{"formula": "Co6Pd", "sg": "C2/m", "case": "-2.4% biaxial strain in the (001) plane", "xc": "PBEsol", "remark": "doubtful", "E_strain [meV per atom]": 14.57}
{"formula": "Sr3Ge2As4", "sg": "P21/c", "case": "-2% biaxial strain in the (001) plane", "xc": "PET-MAD-S 1.6 (machine-learned potential)", "E_strain [meV per atom]": 5.629, "average in-plane stress (σ_xx + σ_yy)/2 (tensile > 0) [GPa]": -1.657}